Computed values

r²SCAN run on CuPd4In (Cmmm) finished: density = 11.07 g/cc, average nearest-neighbor distance ⟨dNN⟩ = 2.696 angstrom, a-axis lattice constant = 4.086 angstrom, b-axis lattice constant = 10.89 angstrom, unit-cell parameter c = 4.073 angstrom, average nearest-neighbor distance at the 12-coordinate Cu site = 2.761 angstrom